{"formula": "Si(100)-2×1 fully covered by Cl-Si-Si-Cl dimers", "case": "recoil ejection of SiCl from the surface, SiCl fragment recoiling as a whole at 9.442 eV, direction 25° from the outward surface normal with azimuth drawn at random among open ones, held by 3 Si-Si bonds, Si 1.94 Å down from the highest atom, 1.18 nm² cell, 0 K, one trajectory", "xc": "r2SCAN molecular dynamics", "magnetic moment within the SiCl's atomic spheres (at 145.93 fs) [μB]": 0.29, "magnetic moment within the SiCl's atomic spheres (at 179.79 fs) [μB]": 0.24, "magnetic moment within the SiCl's atomic spheres (at 214.77 fs) [μB]": 0.31, "magnetic moment within the SiCl's atomic spheres (at 253.08 fs) [μB]": 0.27, "magnetic moment within the SiCl's atomic spheres (at 292.35 fs) [μB]": 0.30}